orthorhombic Mo3N2 (space group #70) by r2SCAN, with independent particles -> k (film, λ = 365 nm) 3.52, film n at 365 nm 3.87
trigonal Re3ON (space group #164) by r2SCAN, with independent particles -> k (film, λ = 365 nm) 2.20, film n at 365 nm 3.95
rhombohedral Ag6Sn3Ge4Si3P12 (space group #146) by r2SCAN with the gap of HSE06, with independent particles -> k (film, λ = 365 nm) 2.50, film n at 365 nm 3.99
half-Heusler HfPdSn (space group #216) by r2SCAN with the gap of HSE06, with independent particles -> k (film, λ = 365 nm) 3.09, film n at 365 nm 3.78
orthorhombic LaRu2RhB2 (space group #65) by r2SCAN, with independent particles -> k (film, λ = 365 nm) 2.85, film n at 365 nm 3.00
monoclinic Hf4Ru7As6 (space group #11) by r2SCAN, with independent particles -> k (film, λ = 365 nm) 2.58, film n at 365 nm 3.05
cubic NbIrSn (space group #216) by r2SCAN with the gap of HSE06, with independent particles -> k (film, λ = 365 nm) 3.30, film n at 365 nm 3.29
cubic ScZr6N8 (space group #225) by r2SCAN, with independent particles -> k (film, λ = 365 nm) 1.07, film n at 365 nm 2.57
monoclinic Re4Os2Ir (space group #11) by r2SCAN, with independent particles -> k (film, λ = 365 nm) 4.09, film n at 365 nm 4.24
tetragonal Ta2W3Si10 (space group #139) by r2SCAN, with independent particles -> k (film, λ = 365 nm) 2.35, film n at 365 nm 4.12
rhombohedral Y3Zn2Al2Ge4As (space group #160) by r2SCAN, with independent particles -> k (film, λ = 365 nm) 2.53, film n at 365 nm 3.00
rhombohedral Bi2Se2S (space group #166) by r2SCAN with the gap of HSE06, with independent particles -> k (film, λ = 365 nm) 3.64, film n at 365 nm 4.55
tetragonal Sc2Pt2GeTe (space group #122) by r2SCAN with the gap of HSE06, with independent particles -> k (film, λ = 365 nm) 2.45, film n at 365 nm 3.37
trigonal Li5Ag4Sb3 (space group #156) by r2SCAN, with independent particles -> k (film, λ = 365 nm) 2.96, film n at 365 nm 3.68
tetragonal Nb17V6Tc8O16 (space group #139) by r2SCAN, with independent particles -> k (film, λ = 365 nm) 3.19, film n at 365 nm 2.84
Re8CuAl5 (space group P4/mmm) by r2SCAN, with independent particles -> k (film, λ = 365 nm) 3.39, film n at 365 nm 4.29
cubic TiFeIrAl (space group #216) by r2SCAN with the gap of HSE06, with independent particles -> k (film, λ = 365 nm) 2.60, film n at 365 nm 4.93
hexagonal TiNb3O6 (space group #182) by r2SCAN with the gap of HSE06, with independent particles -> k (film, λ = 365 nm) 1.29, film n at 365 nm 3.48
monoclinic Y3HfInAlSi4 (space group #6) by r2SCAN, with independent particles -> k (film, λ = 365 nm) 3.13, film n at 365 nm 2.77
orthorhombic HfTiO4 (space group #60) by r2SCAN with the gap of HSE06, with independent particles -> k (film, λ = 365 nm) 0.00, film n at 365 nm 2.47
half-Heusler TiPdSn by r2SCAN with the gap of HSE06, with independent particles -> k (film, λ = 365 nm) 2.49, film n at 365 nm 2.93
orthorhombic Pr5W10Si10C3 (space group #65) by r2SCAN, with independent particles -> k (film, λ = 365 nm) 2.45, film n at 365 nm 3.31
orthorhombic NbGaSi (space group #43) by r2SCAN+D4, with independent particles -> k (film, λ = 365 nm) 1.90, film n at 365 nm 3.55
rhombohedral Bi2SeS2 (space group #160) by r2SCAN with the gap of HSE06, with independent particles -> k (film, λ = 365 nm) 3.13, film n at 365 nm 4.87